Simulation summary

monoclinic Al₆As₆GaIn₃Sb₄ in C2, +2% uniaxial deformation along [100], cell otherwise fixed; r2SCAN; m_h* (harmonic average over directions): 0.163 m0; E(ε) − E(0): 3.111 meV per atom; uniaxial stress (+ tensile, − compressive): 1.835 GPa
tetragonal NbRu₃ in I4/mmm, -3.6% uniaxial deformation along [001], cell otherwise fixed; MS1; DOS within ~0.2 eV of E_F: 0.994 states/eV per atom; average band velocity magnitude at E_F: 4.712 10⁵ m/s; E(ε) − E(0): 27.45 meV per atom; uniaxial stress (+ tensile, − compressive): -16.70 GPa
V2C in P-3m1, on the lattice of Ta2C; TPSS; DOS within ~0.2 eV of E_F: 1.179 states/eV per atom; average band velocity magnitude at E_F: 1.435 10⁵ m/s
NiAg3 in P63/mmc; LDA; DOS within ~0.2 eV of E_F: 0.523 states/eV per atom
monoclinic Hf₂La₂O₇ in C2/m; MACE-MPA-0 (machine-learned potential); K_0: 95 GPa
hexagonal FePdS₂ in P6̄m2, P = 4 GPa; LDA (remark: doubtful); cell volume per atom: 13.8 Å^3/atom
La6Cu2ZnAg3 in I4mm; PBEsol; density: 7.447 g cm⁻³; mean nearest-neighbour (NN) spacing: 3.163 Å; lattice constant a: 5.195 Å; unit cell dimension c: 22.30 Å; mean distance between the La site and its first-shell neighbors: 3.351 Å
trigonal GaInP₂ in P3m1; r2SCAN; lattice constant a: 4.000 Å; unit cell dimension c: 6.621 Å; density: 4.461 g cm⁻³; mean nearest-neighbour (NN) spacing: 2.413 Å; shortest In–X distance (X in the first shell): 2.501 Å; longest In–neighbour distance in the first coordination sphere: 2.557 Å
Cs4Tl4Te4SeS in P-1; PET-OMat-S+D3(BJ) (machine-learned potential); cell volume per atom: 42.3 Å^3/atom
monoclinic HgPb₅Se₆ in C2/m, (001)-plane biaxial strain: -1.5%; HSE06; calculated E_g: 0.66 eV
orthorhombic CISb in Pmmn; DD-r2SCANH; calculated min. direct gap: 3.604 eV
monoclinic MoO₈SrV₂ in C2/m; mTASK; net spin moment: 0.17 μ_B/atom